Calculated properties

Within MACE-MPA-0 (machine-learned potential), TaNb2C3 in I4/mmm, #139 is found to have a cell volume per atom of 11.4 Å^3/atom.